First-principles data

Sc₇In₃ in Cmmm, wavelength: 633, thickness: 10 by r2SCAN+rVV10, from the optical spectrum -> plasma frequency ωp of the free electrons 1.44 eV